PBE gives LuNbO4 (space group P2/c) an average of the 8 shortest interatomic distances from the Lu site of 2.325 angstrom.
PBE gives LuTaO4 (space group P2/c) an average of the 8 shortest interatomic distances from the Lu site of 2.443 angstrom.